| compound | symmetry | system | functional | result |
|---|---|---|---|---|
| BSe (boron monoselenide) | R3m, #160 | - | optB88-vdW | interlayer sliding barrier 0.95 meV Å⁻²; interlayer sliding barrier (at the harder gap if there are two) 0.95 meV Å⁻² |
| BiSbCl6 | P3, #143 | - | HSE06+D3 | computed direct band gap 4.88 eV; density 4.06 g/cm3; energy relative to competing phases 14 meV/atom |
| Cs2ZnO2 | I4/mmm | - | HSE | computed band-gap energy 3.43 eV |
| Ru(0001) surface with 1 added B and 2 added C (configuration 954736) | - | - | Our DFT code (PBEsol) | relative energy (starting structure = 0) -1.36 eV |
| Ba2YNbO6 | Fm-3m | - | r²SCAN | bulk modulus 148 GPa |
| Mn2Ni3Sn2 | P-4m2 | (112) surface | learned potential, on a structure that it relaxed and DFT didn't | machine-learning force field (MLFF) adsorption energy ΔE_ads of H at a geometry relaxed only with the MLFF -0.61 eV |
| HfO2: monoclinic HfO2 with 2 F and 1 N added, and 2 O removed, in charge state −1, structure 77924c | - | - | Our DFT code (PBEsol) | relative energy (starting structure = 0) -0.37 eV |
| Sb(PO4)F2 | P4/n, #85 | - | r²SCAN | V/N 16.3 Å3/atom |
| Ba6PdPt2Te(001) | C2/m, #12 | - | r2SCAN+rVV10 | surface formation energy 0.38 J m⁻² |
| Pr4O4Se3 | Amm2 | - | r²SCAN | enthalpy of formation -3.01 eV/atom |
| ZrPtGa | Pnma, #62 | - | r²SCAN | enthalpy of formation -1.00 eV/atom |
| ZrWRu2P2 | P21/m, #11 | - | GGA-PBEsol | enthalpy of formation -0.83 eV/atom |
| LiSb2Te4 | R3m, #160 | - | r²SCAN | net magnetization 0.00 μB/atom |
| NaF | P63/mmc | (10-12) surface | r²SCAN | surface formation energy 0.56 J m⁻² |
| BaPt2Ag2(112) | I4/mmm, #139 | - | GGA-PBE | workfunction 4.07 eV |
| Mo(100)\|CaO\|MnO at +1.5% strain | - | - | Our DFT code (PBE) | E_vac − EF 3.29 eV; ordering energy ΔE 52.7 meV; thickness-integrated film stress -2.31 N/m; work of separation W_sep 1.68 J m⁻² |
| La2C2Cl | C2/m, #12 | - | r2SCAN+rVV10 | γ (most stable face and termination) 0.54 J m⁻²; electron work function for the energetically most favorable surface orientation and termination 2.57 eV |
| Cs3Ba5Au10Sn2 | R-3m | (0001) surface | GGA-PBE | surface formation energy 0.05 J m⁻² |
| ScAu2Ga | Fm-3m, #225 | - | r2SCAN+rVV10 | enthalpy of formation -0.63 eV/atom |
| LuOF (lutetium oxide fluoride) | F-43m, #216 | - | Slack's formula on r2SCAN's elastic constants | κL (Slack, 300 K) 17.6 W m-1 K-1 |
| Be in Al18Ga18N36 | - | - | VASP (PBE+U) | level position in the gap, Et − E_VBM 0.8545 eV; h⁺ capture barrier 0.00398 eV; log₁₀ of the hole capture coefficient Cp -4.73 cm³/s; DLTS T_max 342 K |
| Li5Pb2Cl13 | P-1 | (10-2) surface | r2SCAN+rVV10 | ionisation potential from a semi-local functional 7.66 eV; electron affinity at the semilocal level 6.08 eV |
| Ir4In3GeB2 | C2, #5 | - | r²SCAN | net magnetization 0.00 μB/atom |
| TlBiCl6 | R3 | - | optB86b-vdW | net magnetization 0.00 μB/atom |